{"formula": "Al1 Cu2 Pt1", "sg": "No. 119", "xc": "r²SCAN", "states at Fermi level with spin-orbit coupling [per eV per atom]": 0.32, "cohesive energy with spin-orbit coupling [eV/atom]": 4.63}
{"formula": "Ca6AuIn3", "sg": "P21/m", "xc": "r²SCAN", "states at Fermi level with spin-orbit coupling [per eV per atom]": 0.37}
{"formula": "Fe2 Ta1 Zn1", "sg": "No. 225", "xc": "r²SCAN", "states at Fermi level with spin-orbit coupling [per eV per atom]": 1.12, "cohesive energy with spin-orbit coupling [eV/atom]": 4.48}
{"formula": "La2Pt4BiSb3", "sg": "P-4m2", "xc": "r²SCAN", "states at Fermi level with spin-orbit coupling [per eV per atom]": 0.37}
{"formula": "SrIrBN", "sg": "P4/nmm", "xc": "r²SCAN", "states at Fermi level with spin-orbit coupling [per eV per atom]": 0.41}
{"formula": "Fr5 O2 Pd1 Se1", "sg": "No. 123", "xc": "r2SCAN+rVV10", "states at Fermi level with spin-orbit coupling [per eV per atom]": 0.39}
{"formula": "Cu1 Hf1 Rh1 Sc1", "sg": "No. 216", "xc": "r²SCAN", "states at Fermi level with spin-orbit coupling [per eV per atom]": 0.66, "cohesive energy with spin-orbit coupling [eV/atom]": 5.37}
{"formula": "Al5 Hf1 Sc4", "sg": "No. 123", "xc": "r²SCAN", "states at Fermi level with spin-orbit coupling [per eV per atom]": 0.59, "cohesive energy with spin-orbit coupling [eV/atom]": 4.46}